In2GaN3 (Cm, #8) | DFT (PBEsol) | calculated electronic band gap 0.00 eV
GePbC2 (P-6m2, #187) | DFT-LDA | formation enthalpy 1.75 eV/atom
W3MoSe8 (Imm2, #44), -1.5% equibiaxial strain in (010) | PBE+D3(BJ) | cell volume per atom 19.4 A^3/atom
ZrHf2S4Se2 (P3m1), -1% biaxial strain in the (0001) plane | PET-MAD-S 1.6+D3(BJ) (machine-learned potential) | cell volume per atom 23.1 A^3/atom
FeAs (P63/mmc) | vdW-DF2 | DOS within ~0.4 eV of EF 1.114 states/eV per atom | spin polarization near EF -55.68 % | largest local magnetic moment (spin contribution) 2.520 μ_B [measured: FeAs (MnP type, Pnma): ordered moment = 0.51 μB (for Fe, double helix)]
TiNbO4 (Cmmm), +2.25% shear strain between [010] and [001] | DFT (PBE) | DOS within ~0.2 eV of EF 0.607 states/eV per atom | strain energy 1.731 meV atom⁻¹ | shear stress 2.184 GPa
NdNi3C (Pm-3m, #221), at a pressure of 4.5 GPa | DFT (PBEsol) | calculated electronic band gap 0.00 eV
Cu4TiS4 (I-42m, #121), -1.5% equibiaxial strain in (001) | PET-OMAD-S+D3(BJ) (machine-learned potential) | strain energy 2.675 meV atom⁻¹ | mean in-plane normal stress in the tension-positive convention -1.800 GPa